Calculated properties

Compound, System, Functional, Remark, "Vertical optical emission energy, conduction band to defect, charge +6 before capture [eV]"
monoclinic hafnium dioxide, "molybdenum in an interstitial position, total magnetization (μB): 0 for q = +6, 1 for q = +5", r²SCAN, an unsure charge correction; one charge would lose its carrier to a band; such energies were too low in their lab check, 3.95